First-principles data

Formula  Case  Method  Remark  Result
bixbyite-structure In₂O₃(111) surface hydroxylated with 3.4 bridge-bonded OH per nm²  reaction O-H* + ZrCp(NMe2)3 → O-Zr(C5H5)(NMe2)2* + HNMe2 (first ligand exchange), A = 1.78 nm² per surface cell  RPBE//r2SCAN+rVV10  not checked against measurements  binding energy before reaction (negative if bound) 1.33 eV; reaction energy from separated reactants to separated products 0.82 eV; best-site reaction energy including product desorption, from separated reactants to separated products (best of the sites found) 0.22 eV; E(adsorbed products) − E(separated reactants), before desorption 1.03 eV; energy cost of desorbing the gaseous product from the surface -0.21 eV
fivefold site on the (100) surface of ScF₃  reaction Sc* + 3 F* + 3 CH3COOH(g) → Sc vacancy + Sc(CH3COO)3(g) + 3 HF(g) at a top Sc atom (originally bonded to 5 F), surface area of 1.62 nm² per cell  rev-vdW-DF2//r2SCAN+rVV10  r2SCAN+rVV10 missed its lab check on which materials etch; includes a rearrangement of the surface; the vacancy's form may be peculiar to r2SCAN+rVV10  ΔE_rxn per atom removed (overall reaction) 4.68 eV
perovskite BaZrO3 with 2 Na for Ba and 1 O vacancy in 8 formula units  lowest arrangement found, stress-free, space group Pmm2, pseudocubic axes a ≤ b ≤ c  PBEsol  not checked against measurements  lattice constant a 4.151 Å; b 4.151 Å; cell parameter along the c axis 4.189 Å; cell volume divided by the number of formula units 72.17 Å3; mean octahedron–anion–octahedron bond angle 171.5 deg
single Rh atom adsorbed at a close-packed step of Ag(100)  -  transition-state theory on r2SCAN+rVV10  this method missed its lab check on barriers; the adatom is metastable, as it's lower once it enters or rearranges the surface  rate constant k(25 °C) per path for terrace hops 0.0025 s⁻¹; rate constant k(100 °C) per path for terrace hops 2.8 s⁻¹; rate constant k(250 °C) per path for terrace hops 8400 s⁻¹; rate constant k(400 °C) per path for terrace hops 710000 s⁻¹
reaction Zr(C₂H₅)I₃* → Zr(C₂H₄)I₃* + H* on Al-terminated D023-ZrAl₃(110)  -  rev-vdW-DF2  the barrier may be too low, as DFT didn't follow the whole path  r(C···H) of the scissile bond in the transition structure 1.60 Å; rigid-slab imaginary frequency at the first-order saddle point, given as a positive number 579 cm⁻¹; Q_ads^TS (Bader, net) -1.16 e; ΔZPE‡ (forward) -0.13 eV
Si-O bond breaking by OH⁻(aq) in SiO₂ modeled as a SiF₃-OSiH₃ cluster  A-type (associative) path, +1 explicit H2O, 1 M etchant  PBE0-D3(BJ)/SMD//B3LYP-D4  this method missed its lab check; the change with temperature is unreliable; with so few waters the barrier may be far off  log10 of the pseudo-first-order Eyring rate constant per bond in s⁻¹ at 80 °C and 1 mol/L etchant 1.1
F-covered Pd(111) at a coverage of 5.1 F atoms/nm², starting from the clean surface  surface area of 0.79 nm² per cell  r2SCAN+rVV10  its electronic state is in doubt; r2SCAN+rVV10's magnetism here may be an artefact  mean q_Bader of added F (fcc hollow, bonded to 3 Pd) -0.63 e; avg. F-Pd bond length (fcc hollow, added F bonded to 3 Pd) 2.227 Å
scission of the Si-N bond of Si(NH₂)F₂-N(SiH₃)₂ (a Si3N4 model cluster) by H₂F₃⁻ in aqueous solution  3 extra explicit H2O, [etchant] = 1 M, associative pathway  ωB97M-V/SMD//B3LYP-D4  this method missed its lab check; ωB97M-V's Si-N barriers are far below those from measured etch rates  electronic part (gas phase) of the Gibbs activation barrier at 25 °C -58.2 kJ mol⁻¹; continuum solvation contribution to ΔG‡ at 25 °C 30.8 kJ mol⁻¹; ΔZPE term of the free-energy barrier ΔG‡ at 25 °C 5.0 kJ mol⁻¹; thermal enthalpy contribution to the Gibbs free energy of activation at 25 °C -1.8 kJ mol⁻¹; −TΔS contribution to ΔG‡ at 25 °C 59.1 kJ mol⁻¹